DFT results

| compound | space group | system | theory | net moment [μB per atom] |
|---|---|---|---|---|
| C14 Laves phase ThMn2 | P63/mmc | - | PBEsol | 0.93 |
| rhombohedral Li2MnV3O8 | No. 160 | optimized at 2 GPa from an initial R3m cell | LAK | 0.57 |
| hexagonal TiP | No. 187 | - | r2SCAN | 0.43 |
| trigonal Fe3CoPtNi | No. 156 | under biaxial strain of -2.25% in the (0001) plane | LDA | 1.36 |